[vdW-DF] WRhPtNi (I-4m2), (100) surface, 3.8 Å film: density of states within about 0.2 eV of the Fermi energy = 1.185 states/eV per atom